- ZnWN2 (space group R3m, #160): hybrid HSE06, at 300 K with vibrations vibrationally corrected HSE06 volume V at T = 300 K 10.52 A^3/atom